A15 Mo₃Si (Pm3̄n), Pd atom occupying a Si lattice site, 1 in 8
functional: rMS-RPBEl
N(E) within ~0.4 eV of E_F: 0.476 states/eV per atom

CaPt₂In₇ (I4/mmm), neutral vacant In site (5-fold site), 30-atom cell
functional: SOGGA
N(E) within ~0.4 eV of E_F: 0.413 states/eV per atom

Rh₄GaAl₃ (P4/mmm)
functional: DFT-r2SCAN
N(E) within ~0.4 eV of E_F: 0.329 states/eV per atom

YZr₅Zn₆ (Immm)
functional: DFT-HSE06
N(E) within ~0.4 eV of E_F: 0.487 states/eV per atom

CuAl₂O₄ (Fd3̄m), N atom occupying an O lattice site, 1 in 16
functional: DFT-r2SCAN
N(E) within ~0.4 eV of E_F: 0.336 states/eV per atom
degree of spin polarisation around E_F: -87.53 %
net spin magnetisation per cell: 5 μ_B
max. atomic spin moment m_s: 0.783 μ_B

Y₆P₃TeSe₂ (P1̄), Cl atom occupying a P lattice site (site 2 of 2), 1 in 9
functional: DFT (LDA)
N(E) within ~0.4 eV of E_F: 0.359 states/eV per atom

InCr₄CoSe₈ (F4̄3m), neutral Co-on-Cr antisite, 28-atom cell
functional: DFT-r2SCAN
N(E) within ~0.4 eV of E_F: 0.223 states/eV per atom
degree of spin polarisation around E_F: 89.36 %
net spin magnetisation per cell: 16.97 μ_B
max. atomic spin moment m_s: 3.168 μ_B

VRuMo₂O₁₀ (P4), neutral vacant O site (next to 1 V), 28-atom cell
functional: DFT-PBEsol
N(E) within ~0.4 eV of E_F: 0.311 states/eV per atom
max. atomic spin moment m_s: 1.021 μ_B

Fe₃Pt₄Ni₂ (C2/m)
functional: OFR2
N(E) within ~0.4 eV of E_F: 0.830 states/eV per atom
degree of spin polarisation around E_F: -43.65 %
max. atomic spin moment m_s: 3.141 μ_B

HfTiAl₂ (P4/mmm), neutral H at an interstitial site, 32-atom cell
functional: vdW-DF-cx
N(E) within ~0.4 eV of E_F: 0.758 states/eV per atom

BaSrTaNbO₆ (F4̄3m)
functional: WC
N(E) within ~0.4 eV of E_F: 0.260 states/eV per atom

L12 TiIr3 (Pm-3m), Cr substituting for Ti, 1 in 8
functional: DFT-PBEsol
N(E) within ~0.4 eV of E_F: 0.670 states/eV per atom

Ta₂W₃Mo₃ (Pmm2)
functional: r²SCAN+SOC
N(E) within ~0.4 eV of E_F: 0.436 states/eV per atom

Ca2Zn4Ga3Al (C222)
functional: AM05
N(E) within ~0.4 eV of E_F: 0.327 states/eV per atom

Mg2Ni3Si (R-3m)
functional: DFT (LDA)
N(E) within ~0.4 eV of E_F: 0.429 states/eV per atom

InBi (P4/nmm), Ge atom occupying an In lattice site, 1 in 16
functional: DFT-PBEsol
N(E) within ~0.4 eV of E_F: 0.362 states/eV per atom

Ru₃CoRh₂Al₆ (Cmmm), neutral vacant Ru site (site 2 of 2), 36-atom cell
functional: r²SCAN+rVV10
N(E) within ~0.4 eV of E_F: 0.419 states/eV per atom

EuMg₂Sb₂ (P3̄m1), La atom occupying a Eu lattice site, 1 in 6
functional: DFT-PBEsol
remark: doubtful
N(E) within ~0.4 eV of E_F: 1.028 states/eV per atom

Cr2Ti2NbN5 (I4mm), neutral Cr vacancy (site 2 of 2), 50-atom cell
functional: DFT-PBEsol
remark: not the ground state
N(E) within ~0.4 eV of E_F: 0.514 states/eV per atom
degree of spin polarisation around E_F: 25.22 %
max. atomic spin moment m_s: 2.046 μ_B

CaLaPt₂Ni₆B₂ (P6/mmm), neutral B-on-Pt antisite, 36-atom cell
functional: DFT-PBEsol
N(E) within ~0.4 eV of E_F: 0.440 states/eV per atom

Sc₄ZnS₂ (Cmcm), neutral vacant Sc site (next to 2 S and 2 Zn), 28-atom cell
functional: DFT-HSE06
N(E) within ~0.4 eV of E_F: 0.479 states/eV per atom

Sr₂Ir₃PtGa₄ (P4̄m2), Si atom occupying a Ga lattice site (site 1 of 3), 1 in 16
functional: BEEF-vdW
N(E) within ~0.4 eV of E_F: 0.390 states/eV per atom

TiNb3 (Fm-3m), neutral Nb vacancy (next to 4 Nb and 4 Ti), 32-atom cell
functional: DFT-HSE06
N(E) within ~0.4 eV of E_F: 1.226 states/eV per atom

Sr₂Ag₃ZnAl₄ (C222)
functional: r²SCAN+SOC
N(E) within ~0.4 eV of E_F: 0.434 states/eV per atom

Sc2TeS (P63/mmc), neutral O interstitial, 32-atom cell
functional: DFT-PBEsol
N(E) within ~0.4 eV of E_F: 0.391 states/eV per atom

cubic Zr₂C (Fd3̄m)
functional: DFT-HSE06
N(E) within ~0.4 eV of E_F: 0.282 states/eV per atom

AgZn₂Ga (R3m)
functional: HISS
remark: doubtful: the k-mesh, or the interpolation on it, may be too coarse
N(E) within ~0.4 eV of E_F: 0.236 states/eV per atom

KTiS₂ (R3m), neutral vacant Ti site, 28-atom cell
functional: r²SCAN+D3(BJ)
N(E) within ~0.4 eV of E_F: 0.385 states/eV per atom

Ti₂NbCN₂ (I4mm)
functional: DFT-r2SCAN
N(E) within ~0.4 eV of E_F: 0.339 states/eV per atom

VMnGa (I4mm), neutral vacant Ga site, 27-atom cell
functional: DFT-r2SCAN
N(E) within ~0.4 eV of E_F: 0.727 states/eV per atom

Ti₅Al₂C₂N (R3̄m)
functional: DFT-HSE06
N(E) within ~0.4 eV of E_F: 0.293 states/eV per atom

Nb₂GaC (R3̄m), Pb atom occupying a Ga lattice site, 1 in 7
functional: DFT-HSE06
N(E) within ~0.4 eV of E_F: 0.392 states/eV per atom